We ran r²SCAN-D4//ωB97X-D3(BJ) on the reactant complex of the gas-phase oxygen transfer NbHCp2 + N2O → NbH(O)Cp2 + N2 (S = 1) (remark: not checked against measurements) and found that its enthalpy minus the summed enthalpies of the isolated reactants, all at 298 K is -36.2 kJ/mol.
When the encounter complex Al(N(CH3)2)3·O preceding the gas-phase abstraction that forms Al(CH3NCH2)(N(CH3)2)2 + OH (S = 1) is calculated with ωB97M-V//ωB97X-D3(BJ) (remark: not checked against measurements), the enthalpy minus the summed enthalpies of the isolated reactants, all at 298 K is -207.9 kJ/mol.
We ran r²SCAN-D4//ωB97X-D3(BJ) on the product complex of the gas-phase protolysis Rh(MeCp)(chd) + HI → Rh(chd)I + MeCpH (singlet; MeCpH: 1-methylcyclopentadiene, chd: 1,3-cyclohexadiene) (remark: not checked against measurements) and found that its enthalpy minus the summed enthalpies of the isolated reactants, all at 298 K is -54.4 kJ/mol.
We ran PW6B95-D3(BJ)//ωB97X-D3(BJ) on an intermediate of the gas-phase protolysis Ru(Me-amd)2(CO)2 + HCl → Ru(Me-amd)Cl(CO)2 + HMe-amd (singlet, whose only reacting bonds are the old Ru-N and the new H-N; HMe-amd: N,N'-dimethylacetamidine, Me-amd: N,N'-dimethylacetamidinate) (remark: not checked against measurements) and found that its enthalpy minus the summed enthalpies of the isolated reactants, all at 298 K is -32.7 kJ/mol.
When an intermediate (IM) formed from B(CH3)3 and GeH2 en route to the insertion product CH3B(CH3)GeH2CH3 in the gas phase (singlet, with both the reactant and the product bonds) is calculated with r²SCAN-D4//ωB97X-D3(BJ) (remark: not checked against measurements), the enthalpy minus the summed enthalpies of the isolated reactants, all at 298 K is -65.4 kJ/mol.
We ran PBE0-D3(BJ)//ωB97X-D3(BJ) on the reactant complex (RC) for the ligand-exchange reaction RhCl(CO)2 + SiF4 → RhF(CO)2 + SiClF3 in the gas phase (S = 0) (remark: not checked against measurements) and found that its enthalpy minus the summed enthalpies of the isolated reactants, all at 298 K is -31.7 kJ/mol.
We ran ωB97M-V//ωB97X-D3(BJ) on the product complex of the gas-phase abstraction NbCl5 + GeH3 → NbCl4 + GeH3Cl (doublet) (remark: not checked against measurements) and found that its enthalpy minus the summed enthalpies of the isolated reactants, all at 298 K is -174.3 kJ/mol.
When the reactant complex of the gas-phase oxygen transfer MoCp(CO)(NO) + N2O → MoOCp(CO)(NO) + N2 (S = 0) is calculated with PW6B95-D3(BJ)//ωB97X-D3(BJ) (ωB97X-V for some structures) (remark: not checked against measurements), the enthalpy minus the summed enthalpies of the isolated reactants, all at 298 K is -104.7 kJ/mol.
When an intermediate of the gas-phase silylation IrCl(CO)3 + SiHCl3 → Ir(SiCl3)(CO)3 + HCl (singlet, whose only reacting bonds are the old Ir-Cl and the new Ir-Si) is calculated with PW6B95-D3(BJ)//ωB97X-D3(BJ) (remark: not checked against measurements), the enthalpy minus the summed enthalpies of the isolated reactants, all at 298 K is -61.5 kJ/mol.
We ran r²SCAN-D4//ωB97X-D3(BJ) on the product complex of the gas-phase ligand exchange Zn(C2H5)2 + Al(N(CH3)2)3 → Zn(N(CH3)2)(C2H5) + Al(N(CH3)2)2(C2H5) (S = 0) (remark: not checked against measurements) and found that its enthalpy minus the summed enthalpies of the isolated reactants, all at 298 K is -141.7 kJ/mol.
We ran PBE0-D3(BJ)//ωB97X-D3(BJ) on the product complex of the gas-phase silylation Ni(Me-amd)2 + SiH4 → Ni(Me-amd)(SiH3) + HMe-amd (singlet; HMe-amd: N,N'-dimethylacetamidine, Me-amd: N,N'-dimethylacetamidinate) (remark: not checked against measurements) and found that its enthalpy minus the summed enthalpies of the isolated reactants, all at 298 K is -48.9 kJ/mol.
We ran PW6B95-D3(BJ)//ωB97X-D3(BJ) on an intermediate minimum on the potential energy surface for the gas-phase ligand exchange GaHF2 + BH3 → GaH2F + BH2F (singlet, with both the reactant and the product bonds) (remark: not checked against measurements) and found that its enthalpy minus the summed enthalpies of the isolated reactants, all at 298 K is -107.0 kJ/mol.
When the product complex of the gas-phase ligand exchange Ni(acac)2 + AlH(CH3)2 → NiH(acac) + Al(acac)(CH3)2 (triplet; acac: acetylacetonate) is calculated with r²SCAN-D4//ωB97X-D3(BJ) (remark: not checked against measurements; a ground state's spin is unsure), the enthalpy minus the summed enthalpies of the isolated reactants, all at 298 K is -156.5 kJ/mol.
When the reactant complex of the gas-phase ligand exchange PtH(CH3)(cod) + AlH3 → PtH2(cod) + AlH2(CH3) (singlet; cod: 1,5-cyclooctadiene) is calculated with r²SCAN-D4//ωB97X-D3(BJ) (remark: not checked against measurements), the enthalpy minus the summed enthalpies of the isolated reactants, all at 298 K is -115.6 kJ/mol.